r2SCAN gives BaSr(O2)2 (C2/m) a conduction-band density-of-states effective mass of 2.6 m0, a 300 K effective density of conduction-band states NC of 1.1e+20 per cm³, an energy difference between the first and second conduction bands of 0.68 eV, an effective mass of holes of 3.1 m0, a density of states effective mass of holes of 7.5 m0 and an effective DOS Nv (T = 300 K) of 5.2e+20 per cm³.

r2SCAN gives monoclinic CuP₃O₉ (Cc) a conduction-band density-of-states effective mass of 7.5 m0, a 300 K effective density of conduction-band states NC of 5.1e+20 per cm³, an energy separation to the next conduction band of the same spin of 0.00 eV, an effective mass of holes of 3.7 m0, a density of states effective mass of holes of 2.8 m0 and an effective DOS Nv (T = 300 K) of 1.2e+20 per cm³.

r2SCAN+U+rVV10 gives triclinic C₄H₄Mn₃O₁₀P₂ (P1̄) a conduction-band density-of-states effective mass of 2.6 m0, a 300 K effective density of conduction-band states NC of 1.1e+20 per cm³, an energy separation to the next conduction band of the same spin of 0.01 eV, an opposite-spin CB edge relative to the overall CB minimum of 0.23 eV, an effective mass of holes of 14 m0 and a density of states effective mass of holes of 8.4 m0.

r2SCAN+rVV10 gives orthorhombic HfZnCs₂S₄ (Fddd) a conduction-band density-of-states effective mass of 1.8 m0, a 300 K effective density of conduction-band states NC of 6e+19 per cm³, an energy difference between the first and second conduction bands of 0.00 eV, an effective mass of holes of 2.3 m0, a density of states effective mass of holes of 3.7 m0 and an effective DOS Nv (T = 300 K) of 1.8e+20 per cm³.